Simulation summary

r2SCAN+rVV10 run on Li2PbThCl8 in P-1 finished: nearest-neighbour bond length d(Li–Cl) = 2.32 angstrom, nearest-neighbour bond length d(Th–Cl) = 2.66 angstrom, nearest-neighbour bond length d(Pb–Cl) = 2.82 angstrom
r2SCAN+rVV10 run on C₂₀H₁₄N₆PdS₄ in #2 finished: conduction-band effective mass = 8.10 mₑ
r2SCAN run on Al₃C₃Cr₄Y₂ in #15 finished: volume per atom = 13.8 A^3/atom
r2SCAN run on AuCu₃Y₂ in #69 finished: average QTAIM atomic volume of Y = 15.6 Å³, average QTAIM atomic volume of Cu = 18.8 Å³, average QTAIM atomic volume of Au = 27.2 Å³